Calculated properties

Cs24Pr7YSb16O48 (space group P-3m1) by r2SCAN meta-GGA (remark: 4f moments left out) → total magnetic moment per atom 0.00 μ_B/atom